Computed values

Crystal; Space group; Theory; Shortest N–neighbor distance in the first coordination shell [Å]; Maximum distance from N to its first-shell neighbors [Å]
CaC2N2Se2; C2/c; HSE06; 1.171; 1.171